Compound  Symmetry  Method  Shear modulus (Hill average) [GPa]  Young's modulus (Hill average) [GPa]  Elastic constant C11 [GPa]  Elastic constant C12 [GPa]  Elastic constant C13 [GPa]
Mg3SSe2  I-4m2  revPBE+D3(BJ)  13.67  37.70  77.14  32.87  47.09